formula & symmetry & case & lab value & functional & remark & result \\
\hline
ZrSnS$_2$Se$_2$ & P222$_1$ & superlattice, 2/2 stacking & - & DFT (LDA) & - & calculated VBM–CBM gap 1.3 eV \\
AgAuCuIn & Pmm2 & superlattice, 1/1 stacking & - & MACE-MPA-0 (machine-learned potential) & - & isotropic shear modulus μ (Hill approximation) 19.49 GPa; Young's modulus (Voigt–Reuss–Hill average) 54.20 GPa; ν (Hill average) 0.391; v$_L$ (polycrystal) 3.098 km/s; polycrystalline transverse sound velocity 1.313 km/s; Debye characteristic temperature from elastic data 169.4 K \\
FeCoPdNi & Pmmm & - & - & SevenNet-l3i5 (machine-learned potential) & - & formation energy 0.0 eV atom⁻¹ \\
FeB & Cmcm & - & FeB (orthorhombic, Pnma): formation enthalpy = -71.2 kJ/mol & DFT-PBE & - & formation energy -0.4 eV atom⁻¹ \\
InS & - & 2D form, bilayer, 180° twist, S on top of In & - & PBE+D3(BJ) & - & calculated lowest direct bandgap 1.434 eV \\
CdCl$_2$ & - & 2D form, bilayer, 180° twist, Cl on top of Cd & - & DFT (LDA) & - & binding energy per unit area between the two layers 0.113 J m⁻² \\
hexagonal CsCdBr$_3$ & - & - & - & LAK & doubtful & directionally averaged hole effective mass (harmonic mean) 1.073 m₀ \\
InScSTe$_2$ & - & 2D form, bilayer, twist angle 180°, S above subsurface Te & - & PBE+D3(BJ) & doubtful & CBM depth below vacuum 4.7 eV \\
YAlO$_3$ & R$\bar{3}$c & - & YAlO3 (perovskite, Pnma): formation enthalpy = -1813.4 kJ/mol (298 K) & BLYP & - & formation energy -3.5 eV atom⁻¹ \\
Pb4C2SnGe & P3m1 & 1 + 1 superlattice & - & SevenNet-0 (machine-learned potential) & - & volume per atom 26 Å^3/atom \\
SrGaSi & Pmna & 2 + 2 superlattice & - & DFT-PBEsol & - & volume per atom 23 Å^3/atom \\
HfSnCl8 & P2 & 1 + 1 superlattice & - & DFT (LDA) & - & m$_e$* 2.61 m₀ \\
InGaSeTe & - & 2D form, double layer, 180° relative rotation, Se facing a hollow of the other layer & - & PBE+D3(BJ) & - & unit-cell edge length a 4.054 angstrom; mean nearest-neighbor separation 2.643 angstrom; distance between the outermost atomic planes 13.41 angstrom; centre-to-centre interlayer spacing 8.228 angstrom \\
PtClBr & - & sheet, two layers, turned 180°, Br over Pt & - & PBE+D3(BJ) & - & density of states N(E) averaged over approximately E$_F$ ± 0.2 eV 2.026 states/eV per atom; binding energy per unit area between the two layers 0.341 J m⁻² \\
NiPtFe$_2$ & P4/mmm & superlattice, 2/2 stacking & - & RPBE & - & magnetization M 1.7 μB/atom \\
GeSiO$_4$ & I4$_1$md & - & - & MACE-MPA-0 (machine-learned potential) & - & volume per atom 9 Å^3/atom \\
MoTe$_2$ & - & 2D form & - & MS2 & doubtful: it includes the strain energy of another functional's geometry & formation energy -0.3 eV atom⁻¹ \\
GeSb2Se4 & - & sheet, two layers, turned 180°, Se over a deeper Se & - & rev-vdW-DF2 & doubtful & workfunction 5.8 eV \\
PdPtTe2Se2 & P3m1 & 1 + 1 superlattice & - & DFT-r2SCAN & - & density of states N(E) averaged over approximately E$_F$ ± 0.4 eV 0.351 states/eV per atom \\
Mg2Zn2SSeTe2 & P4mm, no. 99 & (1,1) superlattice & - & DFT-PBE & - & formation energy -0.6 eV atom⁻¹ \\
MnFeCo$_2$Pd$_2$Ni$_2$ & Pmmm & superlattice, 1/1 stacking & - & SevenNet-l3i5 (machine-learned potential) & - & isotropic shear modulus μ (Hill approximation) 69.68 GPa; Young's modulus (Voigt–Reuss–Hill average) 182.9 GPa; ν (Hill average) 0.312; v$_L$ (polycrystal) 5.229 km/s; polycrystalline transverse sound velocity 2.730 km/s; Debye characteristic temperature from elastic data 392.8 K \\
PbI$_2$ & - & 2D form, two monolayers in the same orientation, iodine above iodine & - & r²SCAN+D3(BJ) & - & E$_{vac}$ − E$_{VBM}$ 6.5 eV \\
Sn$_2$S$_3$Se & P3m1 & - & - & PBE+D3(BJ) & - & unit-cell edge length a 3.708 angstrom; lattice constant c 11.77 angstrom; ρ$_{calc}$ 4.887 g/cc; mean nearest-neighbor separation 2.611 angstrom; average distance from Sn to its 6 nearest neighbors 2.619 angstrom \\
Zn2AsBr & - & two-dimensional (2D) nanosheet, bilayer, parallel stacking, Br over Zn & - & PBE+D3 & doubtful & workfunction 3.9 eV \\
MnCoCuAl & P4mm & - & - & PET-OMat-S (machine-learned potential) & not the ground state & volume per atom 12 Å^3/atom \\
SnGeTe$_2$ & R3m & superlattice, 2/2 stacking & - & DFT-PBEsol & - & volume per atom 29 Å^3/atom \\
TaNbSi$_2$C$_4$ & P3m1 & superlattice, 2/2 stacking & - & PET-OMAD-S (machine-learned potential) & - & formation energy 0.1 eV atom⁻¹ \\
NiPd & P$\bar{6}$m2 & superlattice, 3/3 stacking & - & DFT-PBE & doubtful & magnetization M 0.5 μB/atom \\
ZrAlFe$_4$ & F$\bar{4}$3m & superlattice, 1/1 stacking & - & LDA (VWN) & - & magnetization M 0.9 μB/atom \\
CoNiSSe & P3m1 & superlattice, 3/3 stacking & - & DFT-PBE & - & magnetization M 0.1 μB/atom \\
Nb$_2$CN & R$\bar{3}$m & - & - & WC & - & density of states N(E) averaged over approximately E$_F$ ± 0.4 eV 0.455 states/eV per atom \\
Mn$_6$InGaC$_2$ & R$\bar{3}$m & superlattice, 2/2 stacking & - & DFT-PBEsol & - & ρ$_{calc}$ 8.066 g/cc; mean nearest-neighbor separation 2.055 angstrom; unit-cell edge length a 5.397 angstrom; lattice constant c 26.36 angstrom; average distance from In to its 12 nearest neighbors 2.725 angstrom; average distance from Ga to its 12 nearest neighbors 2.667 angstrom \\